Simulation summary

DFT-r2SCAN predicts that the (110) surface plane of chromium(III) tantalate (CrTaO4) (I4_1md, No. 109) (9.3 Å thin film) has a mean nearest-neighbor separation of 1.901 angstrom, an extent of the slab's atomic coordinates along the surface normal of 8.922 angstrom and a min. internuclear distance of 1.847 angstrom. DFT-PBE gives a (100)-oriented MoTiN surface (I-4m2, No. 119) (6.4 Å thin film) a mean nearest-neighbor separation of 2.041 angstrom, an extent of the slab's atomic coordinates along the surface normal of 4.647 angstrom and a min. internuclear distance of 1.982 angstrom. DFT-PBE predicts that a (0001)-oriented hcp nickel surface (4.1 Å thin film) has a mean nearest-neighbor separation of 2.444 angstrom, an extent of the slab's atomic coordinates along the surface normal of 1.980 angstrom and a min. internuclear distance of 2.444 angstrom. DFT-PBE gives a (001)-oriented SnAuCu surface (I4/mmm, No. 139) (13.0 Å thin film) a mean nearest-neighbor separation of 2.746 angstrom, an extent of the slab's atomic coordinates along the surface normal of 10.59 angstrom and a min. internuclear distance of 2.675 angstrom.